Simulation summary

| Compound | Space group | Theory | n | Linear birefringence | lab value |
|---|---|---|---|---|---|
| sodium gallium sulfide (NaGaS₂) | I4̄2d, tetragonal | r2SCAN, of the electrons alone, at long wavelengths | 2.068 | 0.000 | - |
| Sb₂Se₂S | P2₁/m, monoclinic | PBEsol, of the electrons alone, at long wavelengths | 4.209 | 0.858 | - |
| RbNa(BF4)2 | P-3 | r2SCAN, of the electrons alone, at long wavelengths | 1.307 | 0.002 | - |
| disodium metasilicate | Cmc2₁, orthorhombic | r2SCAN, of the electrons alone, at long wavelengths | 1.526 | 0.014 | refractive index = 1.52 (orthorhombic, single listed value) |
| cadmium diazide | R3̄m, rhombohedral | r2SCAN, of the electrons alone, at long wavelengths | 1.860 | 0.706 | - |
| LiRbSiF₆ | F4̄3m, cubic | r2SCAN, of the electrons alone, at long wavelengths | 1.380 | 0.000 | - |
| Al₅Mg₃YSi₃N₁₂ | P1, triclinic | r2SCAN, of the electrons alone, at long wavelengths | 2.094 | 0.034 | - |
| thallium(I) tricyanomethanide | P1̄, triclinic | r2SCAN, of the electrons alone, at long wavelengths | 1.743 | 0.326 | - |